Simulation summary

* tetragonal AlIn5Sr2 (P4/mmm), wavelength: 532, thickness: 10: PBEsol, from the optical spectrum intraband plasma frequency 6.19 eV
* rhombohedral BiAsTeSe2 (R3m): rev-vdW-DF2 net spin moment 0.0 μB per atom
* orthorhombic GeAsP (Cmc21): r²SCAN+rVV10 hole effective mass in the heaviest direction 1.95 m_e, energy separation between the highest and second-highest valence bands at the VBM k-point 0.19 eV, smallest splitting between the lowest and next conduction bands near the conduction band minimum 0.05 eV, minimum VB1–VB2 splitting over states near the VBM 0.00 eV, limited electron DOS mass 2.36 m_e
* orthorhombic TiLiRbO3 (Cmcm): DFT-HSE06 theoretical minimum direct band gap 5.21 eV
* Nd2CoAlO6 (R-3), temperature: 300: Boltzmann equation in r²SCAN+U average κ_lat (r2SCAN+U, 300 K) 4.85 W m⁻¹ K⁻¹, lowest directional κL at room temperature (r2SCAN+U, phonon BTE) 4.21 W m⁻¹ K⁻¹, ratio of κph along the most conductive direction to that along the least conductive (300 K, Boltzmann equation, r²SCAN+U) 1.45, mode-averaged phonon linewidth normalized by frequency at room temperature in r2SCAN with a Hubbard U correction 2.6 %, wave-like tunneling fraction of the lattice thermal conductivity at room temperature from the Boltzmann transport equation with r2SCAN+U 8 %
* BaMgSi (Pnma): DFT-HSE06 theoretical minimum direct band gap 0.35 eV
* tetragonal AuYS2 (P-421m): r²SCAN, averaged at 300 K average effective mass of holes 0.81 m_e
* monoclinic Sn4Mo3Y2 (P21/c): DFT-r2SCAN ρ_calc 8.17 g/cc, decomposition energy (negative if stable) 209 meV per atom, cohesive energy 4.46 eV/atom, Fermi-level density of states 0.36 per eV per atom
* Cu2Sb (P4/nmm): phonons alone in PBEsol, at 300 K electron λ_mfp(300 K) 12.8 nm
* K2NbO3(OH) (P1): DFT-r2SCAN ρ_calc 3.65 g/cc, decomposition energy (negative if stable) 6 meV per atom, cohesive energy 5.00 eV/atom
* tetragonal MgK2Cl4 (I4/mmm), start: r²SCAN: GW (G0W0@r²SCAN) theoretical band gap 8.3 eV
* LaRuH4 (Cmcm): r²SCAN+rVV10 formation energy per atom -0.6 eV/atom